First-principles data

Ti2InN in P6_3/mmc, Ca atom occupying an In lattice site (Ca_In), sublattice concentration 1/8 by r²SCAN+SOC → density of states within about 0.4 eV of the Fermi level 0.547 states/eV per atom